First-principles data

## amorphous InGaZnO4 (cooled at 3 K/ps), O atom (bonded to 2 In and 2 Zn; 3.77 Å from the defect) at interstitial H (charge -1; as a hydroxyl; nearest metals Ga at 2.2 Å, In at 2.5 Å, Zn at 2.6 Å, Ga at 2.7 Å and Ga at 2.8 Å)
HSE06 on r2SCAN geometries results
remark: such values missed their lab check; a learned potential made the glass; it may ionize in a larger cell; metals trap two of the electrons, and in HSE06 such forms are almost never as stable as charge +1; includes a lasting rearrangement of the glass; the sign means little, as η is near 1
electric quadrupole coupling constant C_Q of the O-17 nucleus: -3.08 MHz

## gaseous FeF2, name: iron difluoride
ωB97X-D3(BJ) results
Hirshfeld atomic charge of Fe: 0.65 e
q$_{Hirshfeld}$ per F atom: -0.33 e
Hirshfeld spin population ρ$_{spin}$(Fe): 3.74
Hirshfeld spin density on each fluorine atom: 0.13

## Bi_W point defect in suspended monolayer 2H-WSe$_{2}$
HSE06 results
remark: the spin is unsure; such sites, shapes and spins missed their lab check
total spin moment, charge state +1: 2 Bohr magnetons

## wurtzite AlN, O dopant on a N site (O$_{N}$), charge state -1, O relaxed off-center
r2SCAN results
minimum oxygen–aluminum separation within the combined coordination environment of O and its starting site: 1.74 Å
stretching constant k(O–Al) for the nearest Al among atoms neighboring O or its starting site: 16.1 eV/Å²
length of each of the 2nd through 3rd shortest O–Al contacts, counting neighbors of O and of its unrelaxed position: 1.83 Å
longitudinal force constant between O and each of the 2nd to 3rd nearest Al atoms neighboring it or its starting site: 9.3 eV/Å²
4th shortest O···Al contact distance among Al atoms adjacent to O or to its initial position: 2.80 Å
radial force constant for the 4th shortest O–Al contact (counting Al atoms neighbouring O or its unrelaxed site): 0.5 eV/Å²